compound	space group	theory	intraband plasma frequency [eV]	root-mean-square Fermi velocity [×10⁵ m/s]	ρ0λ product [×10⁻¹⁶ Ω m²]	minimum plasma frequency [eV]	Drude plasma energy (maximum over directions) [eV]	resistivity × MFP along the best axis [×10⁻¹⁶ Ω m²]
ZrFeIr4Zn2	P4/mmm	DFT-r2SCAN	3.57	6.02	23.9	3.40	3.66	23.1
Co2AgZn3	Cmmm	DFT-r2SCAN	6.02	8.63	13.7	5.69	6.46	13.0